| compound | symmetry | case | functional | remark | result |
|---|---|---|---|---|---|
| (110) B6Co20Mn3 surface | No. 225 | slab: large | r2SCAN meta-GGA | - | E_ads(F) from r2SCAN -1.464 eV |
| (101) O4SnSr2 surface | No. 55 | - | r2SCAN meta-GGA | - | surface formation energy 0.81 J/m^2 |
| Mg2Pd5Sn | No. 55 | - | r2SCAN meta-GGA | - | ΔEf -0.67 eV per atom |
| As2Te2S | R-3m | - | r2SCAN meta-GGA | - | volume per atom 26.7 Å3/atom |
| (100) Ga2NiRu surface | No. 123 | non-spin-polarized | r2SCAN meta-GGA | - | surface formation energy 1.57 J/m^2 |
| Cs2HfO3 | No. 63 | - | r²SCAN+rVV10 | - | volume per atom 21.0 Å3/atom |
| IrNi5 | No. 12 | - | DFT (PBEsol) | - | net spin moment 0.51 μB per atom |
| O4SmV | No. 88 | - | r2SCAN meta-GGA | 4f levels left out | calculated bandgap energy 3.31 eV |